First-principles data

According to r2SCAN+SOC, ordered Mo1.5W0.5N in Pmm2 (uniaxially strained by +2% along [001], zero transverse strain) has a calculated bandgap of 0.00 eV.
According to HSE06, Cs2YSbTe4 in P2/m has a calculated bandgap of 1.67 eV.